Computed values

tetragonal Nb8Ru [I4/mmm, tetragonal] by r2SCAN meta-GGA -> interband contribution to ε2 at 3 eV 18, interband contribution to ε2 at 5 eV 18
monoclinic LiSn [P2/m, monoclinic] by r2SCAN meta-GGA -> interband contribution to ε2 at 0.5 eV 80, interband contribution to ε2 at 0.75 eV 70, interband contribution to ε2 at 1 eV 37, interband contribution to ε2 at 1.25 eV 24, interband contribution to ε2 at 1.5 eV 17, interband contribution to ε2 at 2 eV 18
orthorhombic Sc2PtCuGa4 [Amm2, orthorhombic] by r2SCAN meta-GGA -> interband contribution to ε2 at 3 eV 15, interband contribution to ε2 at 5 eV 10
monoclinic Y6CuS5 [C2/m, monoclinic] by r2SCAN meta-GGA -> interband contribution to ε2 at 3 eV 3.3, interband contribution to ε2 at 5 eV 4.4
orthorhombic BaIn6 [Cmcm, orthorhombic] by r2SCAN meta-GGA -> interband contribution to ε2 at 0.5 eV 49, interband contribution to ε2 at 0.75 eV 49, interband contribution to ε2 at 1 eV 57, interband contribution to ε2 at 1.25 eV 47, interband contribution to ε2 at 1.5 eV 37, interband contribution to ε2 at 2 eV 30
rhombohedral Ti5Si [R32, rhombohedral] by r2SCAN meta-GGA -> interband contribution to ε2 at 0.5 eV 40, interband contribution to ε2 at 0.75 eV 37, interband contribution to ε2 at 1 eV 41, interband contribution to ε2 at 1.25 eV 39, interband contribution to ε2 at 1.5 eV 32, interband contribution to ε2 at 2 eV 29
Sr3Sn2Ge2 [Immm] by r2SCAN meta-GGA -> interband contribution to ε2 at 3 eV 15, interband contribution to ε2 at 5 eV 5.7
tetragonal ScTi2Pt9 [P4/mmm, tetragonal] by r2SCAN meta-GGA -> interband contribution to ε2 at 0.5 eV 20, interband contribution to ε2 at 0.75 eV 28, interband contribution to ε2 at 1 eV 38, interband contribution to ε2 at 1.25 eV 34, interband contribution to ε2 at 1.5 eV 29, interband contribution to ε2 at 2 eV 39
hexagonal Mn2Fe [P-62m, hexagonal] by r2SCAN meta-GGA -> interband contribution to ε2 at 3 eV 12, interband contribution to ε2 at 5 eV 7.3
hexagonal Ti4ZnSiN2 [P-6m2, hexagonal] by r2SCAN meta-GGA -> interband contribution to ε2 at 0.5 eV 64, interband contribution to ε2 at 0.75 eV 60, interband contribution to ε2 at 1 eV 45, interband contribution to ε2 at 1.25 eV 31, interband contribution to ε2 at 1.5 eV 25, interband contribution to ε2 at 2 eV 17
tetragonal Y3Bi2As [I4/mmm, tetragonal] by r²SCAN+rVV10 -> interband contribution to ε2 at 3 eV 11, interband contribution to ε2 at 5 eV 11
orthorhombic LiSr2Pt2Al [Ibam, orthorhombic] by r2SCAN meta-GGA -> interband contribution to ε2 at 0.5 eV 49, interband contribution to ε2 at 0.75 eV 40, interband contribution to ε2 at 1 eV 28, interband contribution to ε2 at 1.25 eV 26, interband contribution to ε2 at 1.5 eV 27, interband contribution to ε2 at 2 eV 14
hexagonal MgNi2Zn3 [P6/mmm, hexagonal] by r2SCAN meta-GGA -> interband contribution to ε2 at 0.5 eV 64, interband contribution to ε2 at 0.75 eV 41, interband contribution to ε2 at 1 eV 26, interband contribution to ε2 at 1.25 eV 19, interband contribution to ε2 at 1.5 eV 15, interband contribution to ε2 at 2 eV 13
Ni5InSb [P4/mmm] by r2SCAN meta-GGA -> interband contribution to ε2 at 0.5 eV 51, interband contribution to ε2 at 0.75 eV 114, interband contribution to ε2 at 1 eV 76, interband contribution to ε2 at 1.25 eV 49, interband contribution to ε2 at 1.5 eV 29, interband contribution to ε2 at 2 eV 16
SrCuAuSi2 [I-4m2] by r2SCAN meta-GGA -> interband contribution to ε2 at 0.5 eV 21, interband contribution to ε2 at 0.75 eV 23, interband contribution to ε2 at 1 eV 17, interband contribution to ε2 at 1.25 eV 12, interband contribution to ε2 at 1.5 eV 9.5, interband contribution to ε2 at 2 eV 9.3
BaSrZn2 [P4/mmm] by r2SCAN meta-GGA -> interband contribution to ε2 at 0.5 eV 68, interband contribution to ε2 at 0.75 eV 45, interband contribution to ε2 at 1 eV 27, interband contribution to ε2 at 1.25 eV 15, interband contribution to ε2 at 1.5 eV 11, interband contribution to ε2 at 2 eV 11